Within rev-vdW-DF2, the band of the symmetric Mo-Cl stretch of Cl bonded to Mo (mixed with the skeletal bend at Mo bonded to two Cl, N and two O; one mode per cell) at the reacting site after the step O-MoOCl3* + NH3 → O-MoOCl2(NH2)* + HCl (earlier: MoOCl4 binds at O-H and loses Cl as HCl) on hydroxylated α-cristobalite SiO2(101) (single silanols, 4.9 OH/nm²) (1.6 nm² cell) (remark: not checked against measurements; the product may have lower forms; less sure, as it couples to atoms that were held) is found to have an infrared intensity (per cell, field normal to the surface) of 0.8 km/mol.